{"formula": "In₂Pt₂Sc", "sg": "Pmmn, #59", "case": "(100) surface plane", "xc": "r²SCAN+rVV10", "work function Φ [eV]": 4.28}
{"formula": "Ba4AlSi3", "sg": "Pmm2", "xc": "DFT (r2SCAN)", "bulk modulus B_0 [GPa]": 31}
{"formula": "Sc₆As₅Se", "sg": "C2/m, #12", "xc": "DFT (r2SCAN)", "electrical resistivity due to phonon scattering at 300 K in the direction of highest conductivity (r²SCAN plus any spin-orbit coupling correction) [μΩ·cm]": 15.94, "density × phonon-limited electrical resistivity at 300 K [μΩ cm g/cm³]": 79.0}
{"formula": "osmium disilicide (OsSi₂)", "sg": "Cmce, #64", "xc": "DFT (r2SCAN)", "net magnetization [μ_B/atom]": 0.00}
{"formula": "Hf5BN4", "sg": "Cmcm", "xc": "DFT (r2SCAN)", "net magnetization [μ_B/atom]": 0.00}
{"formula": "2H-AgCoO2", "sg": "P63/mmc", "xc": "r²SCAN, Reuss's bound at 300 K", "r2SCAN Reuss-averaged bulk modulus at 300 K [GPa]": 178.2}
{"formula": "KSnO2", "sg": "P21/c", "xc": "r²SCAN+rVV10, without spin-orbit coupling, over all directions", "conduction-band effective mass [m_e]": 0.86}
{"formula": "CuPd₆Zr", "sg": "P4/mmm, #123", "xc": "r²SCAN, from the optical spectrum", "plasma frequency of the Drude term [eV]": 4.33}
{"formula": "dolomite-type BaTi(BO3)2", "sg": "R-3", "xc": "Boltzmann equation in the hybrid HSE06", "relative coherence contribution to the lattice thermal conductivity at 300 K (BTE, HSE06) [%]": 13.37, "ratio of maximum to minimum directional lattice thermal conductivity at 300 K from the Boltzmann transport equation with HSE06": 3.23, "lattice thermal conductivity along the least conductive direction at 300 K (BTE, HSE06) [W m⁻¹ K⁻¹]": 1.30, "average frequency-normalised phonon broadening at 300 K at the HSE06 level [%]": 3.6, "HSE06-BTE ⟨κ_l⟩ at 300 K [W m⁻¹ K⁻¹]": 3.24}
{"formula": "AlReGe", "sg": "I4mm, #107", "xc": "TASK", "calculated smallest vertical gap minus fundamental gap at the TASK level [eV]": 0.50}
{"formula": "YScO3", "sg": "Pnma", "xc": "DFT (r2SCAN)", "volume per atom [Å3/atom]": 12.2}
{"formula": "OsZr₃", "sg": "I4̄2m, #121", "case": "(101) surface plane", "xc": "DFT (r2SCAN)", "surface energy σ [J m⁻²]": 1.79}
{"formula": "SrCd2ZnSe4", "sg": "I-4", "xc": "r²SCAN+rVV10", "bulk modulus B_0 [GPa]": 49}
{"formula": "Sc₅Se₆", "sg": "C2/m, #12", "case": "(101̄) surface plane", "xc": "r²SCAN+rVV10", "work function Φ [eV]": 3.39}
{"formula": "pyrochlore cadmium pyrotantalate", "xc": "DFT (r2SCAN)", "r2SCAN Boltzmann-transport lattice thermal conductivity κ_l along the best-conducting direction at 300 K [W m⁻¹ K⁻¹]": 2.00}
{"formula": "Al₃PtPd₂Pr₃", "sg": "P6̄2m, #189", "xc": "DFT (r2SCAN)", "calculated density [g/cm³]": 7.83, "ΔE vs. competing phases [meV per atom]": 8, "Fermi-level density of states [per eV per atom]": 0.64}